First-principles data

PET-MAD-S 1.6 (machine-learned potential) gives a nanosheet of Pt3Se4Te2 [P3m1, No. 156] (1 layer thick) (remark: doubtful: it includes the strain energy of another functional's geometry) an E_f of -0.4 eV per atom.

HSE06@PBE predicts that a neutral O vacancy defect (site 2 of 3) in Si2GeO6 [C2, No. 5] (36-atom supercell) has a theoretical max. energy gap near EF of 5.632 eV and a theoretical energy separation between the highest filled and lowest empty states of 5.632 eV.

DFT-LDA gives a neutral Ru vacancy defect in RuPtGeSi [P21, No. 4] (32-atom supercell, elemental reference states) (remark: doubtful: it includes the strain energy of another functional's geometry) a ΔEf of 1.2 eV.

DFT (PBE) predicts that the monoclinic AlNbO4(100) surface [C2/m, No. 12] (5.8 Å thin film) has an ionization potential (IP) of 7.5 eV.